With r²SCAN, we obtain for monoclinic CaMo2O6 [C2/m] (remark: doubtful) a formation energy from the elements of -2.4 eV atom⁻¹.